{"compound": "rhombohedral ordered In0.4Sc0.6N", "space_group": "R3m, #160", "method": "DFT (r2SCAN)", "remark": "without LO-TO splitting", "highest phonon wavenumber at q = 0 (without LO–TO splitting) [cm^-1]": 683}
{"compound": "monoclinic Pd4AuIn", "space_group": "C2/m, #12", "system": "P = 3 GPa", "method": "vdW-DF-cx", "average DOS within approximately ±0.2 eV of the Fermi level [states/eV per atom]": 0.476}
{"compound": "triclinic Cu2Hg2In2Te3S3", "space_group": "P1, #1", "method": "r²SCAN+D4", "ΔH_f [eV/atom]": -0.39}
{"compound": "InAlAsSb", "space_group": "Pmm2", "method": "DFT-PBEsol", "atomic volume [Å^3/atom]": 28.3}
{"compound": "orthorhombic TaTiSi", "space_group": "Fmmm, #69", "system": "fixed HfTiSi cell", "method": "PBEsol+SOC", "average DOS within approximately ±0.2 eV of the Fermi level [states/eV per atom]": 0.760}
{"compound": "triclinic GaBr2I", "space_group": "P-1, #2", "system": "P = 6 GPa", "method": "BEEF-vdW", "calculated E_g^dir [eV]": 2.355}
{"compound": "tetragonal ZnTl2SnSb4", "space_group": "I-42m, #121", "method": "DFT (LDA)", "remark": "doubtful: it includes the strain energy of another functional's geometry", "ΔH_f [eV/atom]": 0.09}
{"compound": "tetragonal Ag2HgO4", "space_group": "I4_1/a, #88", "method": "PET-OMat-S+D3(BJ) (machine-learned potential)", "c44 [GPa]": 31.03, "ν_VRH": 0.362, "polycrystalline P-wave velocity [km/s]": 3.995, "isotropic aggregate V_S [km/s]": 1.857, "Debye temperature derived from elastic moduli [K]": 264.2}
{"compound": "MgBeSn2P2As2", "space_group": "P1", "method": "TASK", "hole conductivity effective mass (directional harmonic mean) [m0]": 0.264}
{"compound": "cubic zinc(II) sulfide", "method": "hybrid DFT (HSE06)", "calculated band-gap energy [eV]": 3.39, "observed": "band gap = 3.68 eV (zincblende, 300 K)"}
{"compound": "NaRhTe2", "space_group": "R-3m", "method": "HISS", "CBM effective mass [m0]": 0.37}
{"compound": "monoclinic LiAg2Al3O6", "space_group": "C2/m, #12", "method": "DFT (r2SCAN)", "hole conductivity effective mass (directional harmonic mean) [m0]": 1.616}
{"compound": "tetragonal Nb7Pt", "space_group": "P4/mmm, #123", "method": "SG4", "Hill shear modulus [GPa]": 75.17, "Hill-averaged Young's modulus [GPa]": 200.8, "c11 [GPa]": 310.2, "c12 [GPa]": 146.8, "c13 [GPa]": 150.0, "c33 [GPa]": 320.3}
{"compound": "monoclinic ZnN6", "space_group": "C2, #5", "method": "DFT-PBEsol", "ε(0)": 5.1}
{"compound": "tetragonal Ga2Se2Te", "space_group": "I4_1md, #109", "system": "-2% [001] uniaxial strain", "method": "HSEsol", "calculated band-gap energy [eV]": 2.49}
{"compound": "Mg3N2", "space_group": "P63/mmc", "method": "DFT (r2SCAN)", "calculated band-gap energy [eV]": 1.94, "observed": "Mg3N2 (anti-bixbyite, Ia-3): band gap = 2.8 eV"}